DFT results

1. Ag8Si in I4/mmm: r²SCAN silver 4d occupation number per atom 9.9, normalized first moment of the occupied Ag 4d projected density of states about EF -4.88 eV, silicon 3p occupation number per atom 3.2, normalized first moment of the occupied Si 3p projected density of states about EF -3.41 eV
2. Rb2OsO3 in P6_3/m: r2SCAN+rVV10 electron effective mass for density of states calculations 39 m_e, Nc at 300 K 6.2e+21 cm^-3, ΔE to next CB (same spin) 0.00 eV, density-of-states mass md* for holes 48 m_e, hole effective density of states (Nv) at 300 K 8.4e+21 cm^-3, splitting between the top valence band and the next same-spin band 0.00 eV
3. Fe4Rh3 in I4/mmm: r²SCAN L* 82, redness (a*) 1, CIELAB b* 1, CIELAB chroma C* 2
4. NaBa3Os2O9 in P6_3/mmc: r²SCAN L* 59, redness (a*) -15, CIELAB b* 9, CIELAB chroma C* 17
5. Sr2Ir2In3 in C2/m: r²SCAN calculated band gap including spin-orbit coupling 0.00 eV
6. ScCoNiGa in F-43m: r²SCAN bare Drude plasma energy 3.99 eV, lowest plasmon frequency 15.26 eV, absorptance averaged over the solar spectrum in the opaque limit 46 %, light transmittance τv of a 10 nm layer 25 %, interband ε2 averaged over 800–2500 nm 27
7. LaAuZn2In in I-4m2: r²SCAN average Bader volume of La 23.5 Å³, average Bader volume of Au 26.1 Å³, average Bader volume of Zn 17.6 Å³, average Bader volume of In 22.2 Å³
8. MnPd3Cu2 in P-3m1: r²SCAN manganese 3d density of states at the Fermi energy per eV per manganese atom 0.13, palladium 4d density of states at the Fermi energy per eV per palladium atom 0.13, copper 3d density of states at the Fermi energy per eV per copper atom 0.14
9. SrPd8Ga4 in I4/mmm: r²SCAN plasma frequency ωp 4.20 eV, rms Fermi velocity ⟨v_F²⟩^(1/2) 5.84 ×10⁵ m/s, resistivity–mean free path product (ρλ) 17.1 ×10⁻¹⁶ Ω m², lowest free-carrier plasma energy 4.15 eV, maximum plasma energy ħω_p 4.22 eV, product of bulk resistivity and mean free path (ρ0λ) along the optimal axis 16.7 ×10⁻¹⁶ Ω m²
10. Ga2Po5 in I4/m: r2SCAN+SOC valence-band spin splitting 0.00 meV, spin-splitting parameter α of the valence band 0.00 eV Å, spin-orbit-induced spin splitting in the conduction band 0.00 meV, conduction-band spin-splitting coefficient α 0.00 eV Å
11. Co3Ir in Pm-3m: r²SCAN atomic volume 12 Å3/atom
12. Fe(NH3)2PO4 in Pnma: r2SCAN+U Fe-site Vzz -1.46 ×10²¹ V/m², Fe quadrupolar asymmetry parameter ηQ 0.93, P-site Vzz 0.35 ×10²¹ V/m², P quadrupolar asymmetry parameter ηQ 0.36
13. Ba5LaS6 in C2/m: r2SCAN+rVV10 average Bader charge of Ba 1.40 e, average Bader charge of La 1.86 e, average Bader charge of S -1.47 e
14. BaSrMg2 in Fm-3m: r²SCAN barium 5p occupation number per atom 6.0, normalized first moment of the occupied Ba 5p projected density of states about EF -14.09 eV
15. Y6Sn2AsTe3 in C2/m: r2SCAN+rVV10 density of states at the Fermi energy 0.21 per eV per atom
16. KCu2AsBr6 in R-3: r2SCAN+rVV10 average Bader charge of K 0.85 e, average Bader charge of Cu 0.56 e, average Bader charge of As 1.02 e, average Bader charge of Br -0.50 e